Computed values

## tephroite (dimanganese silicate)
r2SCAN+U, with HSE06's ε∞ results
ε(0): 9.6
observed: static permittivity = 8.5 (ceramic, microwave frequency, sintered in N2)

## Bi24V2O41 in P222, orthorhombic
DFT (r2SCAN) results
ε(0): 49.3